compound; space group; case; method; remark; result
F2O4SeSr2; C2/c, No. 15; mobile holes (h⁺); HSE06 + SOC; -; "S (900 K, doping 1e+18 cm⁻³) 758 μV/K; S (900 K, doping 1e+19 cm⁻³) 559 μV/K; S (900 K, doping 1e+20 cm⁻³) 361 μV/K; S (900 K, doping 1e+21 cm⁻³) 163 μV/K"
KNdO3Pd; C2/m, No. 12; negative charge carriers (e⁻); HSE06; -; "S (900 K, doping 1e+18 cm⁻³) -710 μV/K; S (900 K, doping 1e+19 cm⁻³) -512 μV/K; S (900 K, doping 1e+20 cm⁻³) -314 μV/K; S (900 K, doping 1e+21 cm⁻³) -119 μV/K"
BaO4W; Cmcm, No. 63; mobile holes (h⁺); HSE06 + SOC; -; "S (900 K, doping 1e+18 cm⁻³) 874 μV/K; S (900 K, doping 1e+19 cm⁻³) 676 μV/K; S (900 K, doping 1e+20 cm⁻³) 478 μV/K; S (900 K, doping 1e+21 cm⁻³) 280 μV/K"
O6Sr3W; P21/c, No. 14; mobile holes (h⁺); r2SCAN + SOC; The holes are so heavy that they may hop rather than move in bands, which the calculation assumes; "S (900 K, doping 1e+18 cm⁻³) 843 μV/K; S (900 K, doping 1e+19 cm⁻³) 645 μV/K; S (900 K, doping 1e+20 cm⁻³) 446 μV/K; S (900 K, doping 1e+21 cm⁻³) 247 μV/K"
CsCl-type RuTi; -; negative charge carriers (e⁻); r2SCAN + SOC; The undoped crystal's own electrons and holes change the coefficient by 10 μV/K or more up to 10²¹ per cm³ at 300 K, up to 10²¹ at 600 K and up to 10²¹ at 900 K, and the second set's often at heavier doping and lower temperature too. Those values, of which some even have their sign reversed, hang on the overlap, and on giving electrons and holes the same relaxation time. HSE06 gives these bands no gap; "S (900 K, doping 1e+18 cm⁻³) 10 μV/K; S (900 K, doping 1e+19 cm⁻³) 10 μV/K; S (900 K, doping 1e+20 cm⁻³) 10 μV/K; S (900 K, doping 1e+21 cm⁻³) 9 μV/K"
naldrettite (Pd2Sb); -; negative charge carriers (e⁻); r2SCAN + SOC; The undoped crystal's own electrons and holes change the coefficient by 10 μV/K or more up to 10²¹ per cm³ at 300 K, up to 10²¹ at 600 K and up to 10²¹ at 900 K, and the second set's often at heavier doping and lower temperature too. Those values, of which some even have their sign reversed, hang on the overlap, and on giving electrons and holes the same relaxation time. HSE06 gives these bands no gap; "S (900 K, doping 1e+18 cm⁻³) 7 μV/K; S (900 K, doping 1e+19 cm⁻³) 7 μV/K; S (900 K, doping 1e+20 cm⁻³) 7 μV/K; S (900 K, doping 1e+21 cm⁻³) 4 μV/K"
PbSb2O6-type O6Sb2Sr; P-31m, No. 162; negative charge carriers (e⁻); HSE06 + SOC; -; "S (900 K, doping 1e+18 cm⁻³) -526 μV/K; S (900 K, doping 1e+19 cm⁻³) -330 μV/K; S (900 K, doping 1e+20 cm⁻³) -150 μV/K"
weberite-type La3O7Ta; -; negative charge carriers (e⁻); HSE06 + SOC; -; "S (900 K, doping 1e+18 cm⁻³) -732 μV/K; S (900 K, doping 1e+19 cm⁻³) -534 μV/K; S (900 K, doping 1e+20 cm⁻³) -336 μV/K; S (900 K, doping 1e+21 cm⁻³) -144 μV/K"
Cs2O12SrV4; P4/mmm, No. 123; mobile holes (h⁺); r2SCAN + SOC; -; "S (900 K, doping 1e+18 cm⁻³) 792 μV/K; S (900 K, doping 1e+19 cm⁻³) 594 μV/K; S (900 K, doping 1e+20 cm⁻³) 396 μV/K; S (900 K, doping 1e+21 cm⁻³) 206 μV/K"
marcasite FeS2; -; mobile holes (h⁺); r2SCAN + SOC; The undoped crystal's own electrons and holes change the coefficient by 10 μV/K or more up to 10¹⁸ per cm³ at 900 K, and the second set's often at heavier doping and lower temperature too. Those values hang on the gap, and on giving electrons and holes the same relaxation time. r2SCAN usually makes a gap too narrow. HSE06 gives these bands a gap of 2.24 eV; "S (900 K, doping 1e+18 cm⁻³) 685 μV/K; S (900 K, doping 1e+19 cm⁻³) 647 μV/K; S (900 K, doping 1e+20 cm⁻³) 451 μV/K; S (900 K, doping 1e+21 cm⁻³) 262 μV/K"
Cs2F6Hf; P-3m1, No. 164; negative charge carriers (e⁻); HSE06 + SOC; -; "S (900 K, doping 1e+18 cm⁻³) -586 μV/K; S (900 K, doping 1e+19 cm⁻³) -389 μV/K; S (900 K, doping 1e+20 cm⁻³) -206 μV/K; S (900 K, doping 1e+21 cm⁻³) -91 μV/K"
AlRb6Sb3; P21/m, No. 11; mobile holes (h⁺); r2SCAN + SOC; The undoped crystal's own electrons and holes change the coefficient by 10 μV/K or more up to 10¹⁸ per cm³ at 600 K and up to 10¹⁹ at 900 K, and the second set's often at heavier doping and lower temperature too. Those values, of which some even have their sign reversed, hang on the gap, and on giving electrons and holes the same relaxation time. r2SCAN usually makes a gap too narrow. HSE06 gives these bands a gap of 0.89 eV; "S (900 K, doping 1e+18 cm⁻³) -258 μV/K; S (900 K, doping 1e+19 cm⁻³) 394 μV/K; S (900 K, doping 1e+20 cm⁻³) 267 μV/K; S (900 K, doping 1e+21 cm⁻³) 75 μV/K"